formula & space group & case & theory & remark & result \\
\hline
amorphous form of InGaZnO$_{4}$ & - & O atom (neighbours Zn at 1.88 Å (which has 4 O), Zn at 1.89 Å (3 O), In at 2.18 Å (6 O); 2.64 Å from the defect) at interstitial H (charge -1; as H on metal; nearest metals Ga at 1.6 Å, Zn at 1.8 Å, Zn at 2.9 Å, Zn at 3.2 Å and Zn at 3.3 Å) & LAK ΔSCF on r2SCAN geometries & not checked against measurements; a learned potential made the glass; the structure isn't a minimum in HSE06; usually not the lowest form at this charge; without the cell's charged background, about 0.2 eV higher per unit of positive charge & core-electron binding energy shift ΔCEBE of O 1s from the O mean in the defect-free film -0.84 eV \\
alpha-quartz silicon dioxide & P3$_{2}$21, trigonal & V$_{\mathrm{O}}$–V$_{\mathrm{Si}}$ pair, charge -2, atom: O with 1 Si at 1.54 Å, 1.8 Å from the defect & PBEsol ΔSCF on r2SCAN geometries & such values missed their lab check & O 1s core-level shift (CLS) referenced to the ideal bulk crystal -5.34 eV \\